According to PBE0@PBE, the (010) surface of GaAlN2 in Cm (6.3 Å film) has a calculated smallest valence-to-conduction band gap at the same k-point of 4.206 eV.
According to GGA-PBEsol, O substituting for N (site 1 of 2) in beta-Cr2N in P-31m (1 in 9) has an average DOS within approximately ±0.4 eV of the Fermi level of 1.060 states/eV per atom.
According to GGA-PBE, MgZnSnO4 in Pmc21, #26 has an average distance from Zn to its 6 nearest neighbors of 2.342 angstrom.
According to HSE06@PBE, I_Cl (site 2 of 2) in ordered Cs0.5Rb0.5O3Cl in R3m, #160 (1/6 substitution) has a calculated largest energy gap near the Fermi level of 5.861 eV and a calculated HOMO-LUMO gap of 5.861 eV.
At the PBE+D3(BJ) level, a 2D sheet of Sn3Se2S4 in P-1, #2 (2-layer slab) shows an ionization potential of 6.4 eV.
At the HSEsol level, the (100) surface of LaZnSbO in P4/nmm (6.3 Å film) shows a calculated smallest valence-to-conduction band gap at the same k-point of 0.800 eV.
At the MACE-MPA-0 (machine-learned potential) level, a neutral Al interstitial in In2GaAlO4 in P-3m1 (32-atom cell, from the pure elements) shows an energy of formation of -0.2 eV.
At the MACE-MPA-0 (machine-learned potential) level, a neutral Li vacancy in LiPd2Sb in Fm-3m (32-atom cell, from the pure elements) shows an energy of formation of 1.5 eV.
According to PET-MAD-S 1.6 (machine-learned potential), Ga_Ge (next to 5 Ge and 5 W) in WGeSi in Amm2, #38 (1/8 substitution) has a substitution energy of -0.4 eV.
At the vdW-DF-C09 level, Bi_Mg in ordered Mg0.5Zn0.5Cl2 in C2/m, #12 (biaxial ε∥ = +1.6% in (100) (parent hex. {0001}), 1/6 substitution) shows a calculated largest energy gap near the Fermi level of 3.114 eV and a calculated HOMO-LUMO gap of 0.628 eV.
At the LDA level, a (11-20)-oriented surface of ScH2Cl in P6/mmm, #191 (5.4 Å thin film) (remark: doubtful: the gap is so narrow that the bands may be crossed or inverted) shows a calculated smallest valence-to-conduction band gap at the same k-point of 0.291 eV.
According to PET-MAD-S 1.6 (machine-learned potential), neutral Si_Ge (site 2 of 2) in Si2CGe in P3m1, #156 (pure-element reservoirs, 32-atom supercell) has an energy of formation of -0.3 eV.